When monoclinic In2Sc2KCs3O8 (C2/m, No. 12) is calculated with r2SCAN meta-GGA, the average volume per atom is 16.2 Å^3/atom.
When the (001) face of tetragonal BiUTe (P4/nmm, No. 129) (film thickness 8.9 Å) is calculated with DFT (PBEsol), the surface energy σ is 0.54 J m⁻².
When monoclinic SnCoHf2 (P21/m, No. 11) is calculated with SevenNet-0 (machine-learned potential) (remark: doubtful: it relaxed to a cell whose proportions differ from the given one's by over 8%), the lowest zone-center optical phonon frequency (negative if imaginary) is 37.51 1/cm.
We ran DFT-LDA on a neutral Al vacancy (site 3 of 9) in InAl9Sb10 (P1) (40-atom cell, from the pure elements) (remark: doubtful: it includes the strain energy of another functional's geometry) and found that its E_form is 2.78 eV.